DFT results

Q: What does r2SCAN meta-GGA give for the neutral point defect Liᵢ in trigonal YSc₅N₆ [P3̄m1] (36-atom cell, chemical potentials of the pure elements)?
A: The formation energy E_f is 2.3 eV.

Task: estimate the DFT (PBEsol) result for the neutral point defect Hᵢ in tetragonal Pb₂TiNbO₆ [P4/mmm] (30-atom cell, chemical potentials of the pure elements).
Answer: formation energy E_f 1.1 eV

Task: estimate the DFT (PBEsol) result for the neutral point defect V_Sc in monoclinic Sc₂TiSiO₇ [Cm] (33-atom cell, chemical potentials of the pure elements).
Answer: formation energy E_f 14.0 eV

Q: What does DFT (PBE) give for a neutral Ge vacancy (site 1 of 2) in SnGe3O8 [Cmmm] (24-atom cell, from the pure elements)?
A: The formation energy E_f is 10.6 eV.

Q: What does DFT (PBEsol) give for the neutral point defect V_In (site 2 of 3) in monoclinic In₃Al₂P₃As₂ [Cm] (30-atom cell, chemical potentials of the pure elements) (remark: doubtful)?
A: The formation energy E_f is 2.7 eV.

Task: estimate the DFT (PBE) result for the neutral point defect Csᵢ in orthorhombic CsAg₂I₃ [Cmcm] (24-atom cell, chemical potentials of the pure elements) (remark: doubtful: it includes the strain energy of another functional's geometry).
Answer: formation energy E_f 0.4 eV

Q: What does SCAN give for the neutral point defect Li_Y in monoclinic LiYO₂ (32-atom cell, chemical potentials of the pure elements) (remark: doubtful: it includes the strain energy of another functional's geometry)?
A: The formation energy E_f is 9.4 eV.

Task: estimate the rev-vdW-DF2 result for the neutral point defect V_Ti (site 1 of 2) in rhombohedral Ti₂Pt₂GeSi [R3m] (24-atom cell, chemical potentials of the pure elements) (remark: doubtful: it includes the strain energy of another functional's geometry).
Answer: formation energy E_f 4.2 eV

Q: What does DFT (PBE) give for the neutral point defect V_N (site 4 of 4) in monoclinic GeSi₂N₄ [P2₁/m] (28-atom cell, chemical potentials of the pure elements) (remark: doubtful)?
A: The formation energy E_f is 4.3 eV.

Task: estimate the DFT (PBE) result for the neutral point defect As_P in monoclinic Al₄AsSb₂P [Pm] (32-atom cell, chemical potentials of the pure elements).
Answer: formation energy E_f 0.1 eV

Q: What does PET-MAD-S 1.6+D3(BJ) (machine-learned potential) give for the neutral point defect V_Pt in orthorhombic HfPtSi [Pnma] (24-atom cell, chemical potentials of the pure elements)?
A: The formation energy E_f is 3.2 eV.

Q: What does optB88-vdW give for the neutral point defect V_Mo in hexagonal NbMoS₂Se₂ [P6̄m2] (24-atom cell, chemical potentials of the pure elements) (remark: doubtful: it includes the strain energy of another functional's geometry)?
A: The formation energy E_f is 4.7 eV.

Task: estimate the DFT (PBEsol) result for the neutral point defect V_Si (next to 1 Mo, 5 Si and 4 W) in orthorhombic ordered W₀.₅Mo₀.₅Si₂ [Cmme] (36-atom cell, chemical potentials of the pure elements).
Answer: formation energy E_f 3.2 eV

Q: What does PET-OMat-S (machine-learned potential) give for the neutral point defect Ge_Si in monoclinic Mg₂GeSiN₄ [P2₁] (32-atom cell, chemical potentials of the pure elements)?
A: The formation energy E_f is 2.4 eV.

Task: estimate the rSCAN result for the neutral point defect Al_Ga in trigonal Ga₂BAl₃N₆ [P31m] (36-atom cell, chemical potentials of the pure elements) (remark: doubtful: it includes the strain energy of another functional's geometry).
Answer: formation energy E_f -1.9 eV

Q: What does PET-OMat-S (machine-learned potential) give for a neutral Fe vacancy in FeNi [R-3m] (32-atom cell, Ni-rich)?
A: The formation energy E_f is 1.5 eV.

Q: What does DFT (PBE) give for the neutral point defect V_Se in a sheet of NbSe₂ (niobium-rich, 36 atoms/cell) (remark: doubtful: it includes the strain energy of another functional's geometry)?
A: The formation energy E_f is 0.6 eV.

Q: What does PET-OMAD-S (machine-learned potential) give for the neutral point defect V_Ti (site 1 of 2) in rhombohedral ordered Hf₀.₂₅Ti₀.₇₅N [R3̄m] (32-atom cell, chemical potentials of the pure elements)?
A: The formation energy E_f is 3.5 eV.

Task: estimate the rev-vdW-DF2 result for the neutral point defect Pb_Sn in orthorhombic BaPbSn₂O₆ [Amm2] (30-atom cell, chemical potentials of the pure elements) (remark: doubtful: it includes the strain energy of another functional's geometry).
Answer: formation energy E_f 2.2 eV

Task: estimate the DFT (PBEsol) result for the neutral point defect Bᵢ in rhombohedral Ti₂NO [R3̄m] (28-atom cell, chemical potentials of the pure elements).
Answer: formation energy E_f 3.2 eV

Q: What does PBE+D3 give for a neutral H vacancy (site 3 of 3) in LiCH3S3 [Pna21] (64-atom cell, from the pure elements) (remark: doubtful: it includes the strain energy of another functional's geometry)?
A: The formation energy E_f is 1.7 eV.

Task: estimate the PBE+D3(BJ) result for a neutral Nb vacancy (site 2 of 2) in Nb2MoReS8 [Pmm2] (24-atom cell, from the pure elements).
Answer: formation energy E_f 7.4 eV

Q: What does PBE+D3(BJ) give for a neutral Se vacancy (site 4 of 4) in InGa3Se4 [P3m1] (32-atom cell, from the pure elements)?
A: The formation energy E_f is 1.9 eV.

Task: estimate the DFT (PBE) result for the neutral point defect Oᵢ in cubic Sn [Fm3̄m] (27-atom cell, chemical potentials of the pure elements) (remark: doubtful).
Answer: formation energy E_f -1.7 eV

Task: estimate the DFT (PBEsol) result for the neutral point defect V_Fe in collapsed tetragonal CaFe₂As₂ [I4/mmm] (25-atom cell, chemical potentials of the pure elements).
Answer: formation energy E_f 0.4 eV

Task: estimate the WC result for the neutral point defect V_F in tetragonal LiF [I4/mmm] (biaxially strained by +0.5% in the (001) plane, supercell of 32 atoms, fluorine-rich) (remark: doubtful: it includes the strain energy of another functional's geometry).
Answer: formation energy E_f 6.9 eV

Task: estimate the DFT (PBE) result for the neutral point defect V_B (3-fold site) in hexagonal Ru₂B₃ [P6₃/mmc] (ruthenium-rich, 40 atoms/cell).
Answer: formation energy E_f 1.1 eV

Q: What does vdW-DF-cx give for a neutral C vacancy in WMoCSi [P3m1] (36-atom cell, from the pure elements) (remark: doubtful: it includes the strain energy of another functional's geometry)?
A: The formation energy E_f is 2.0 eV.

Q: What does DFT-LDA give for the neutral point defect Pt_Mg (next to 4 Li, 1 Ni and 3 Pt) in rhombohedral Li₂Mg₄PtNi [R3̄m] (32-atom cell, chemical potentials of the pure elements) (remark: doubtful: it includes the strain energy of another functional's geometry)?
A: The formation energy E_f is -0.2 eV.

Q: What does MACE-MPA-0 (machine-learned potential) give for the neutral point defect V_Se in trigonal ordered MoSe₀.₅Te₁.₅ [P3m1] (24-atom cell, chemical potentials of the pure elements) (remark: doubtful: it includes the strain energy of another functional's geometry)?
A: The formation energy E_f is 2.8 eV.

Task: estimate the DFT (PBE) result for the neutral point defect V_Al (site 5 of 8) in rhombohedral ordered AlP₀.₈₇₅As₀.₁₂₅ [R3m] (48-atom cell, chemical potentials of the pure elements).
Answer: formation energy E_f 5.1 eV

Task: estimate the r2SCAN meta-GGA result for the neutral point defect V_Cd in hexagonal CdTe (cadmium-rich, 36 atoms/cell).
Answer: formation energy E_f 3.0 eV